Calculated properties

Q: What does a constant relaxation time in r²SCAN give for Zn2GeS4 (I-4) (temperature: 300, doping: 19)?
A: The Seebeck coefficient at 300 K and an electron concentration of 10¹⁹ cm⁻³ in the constant relaxation time approximation is -162 μV/K and the CRTA Seebeck coefficient α at nh = 10¹⁹ cm⁻³ and T = 300 K is 427 μV/K.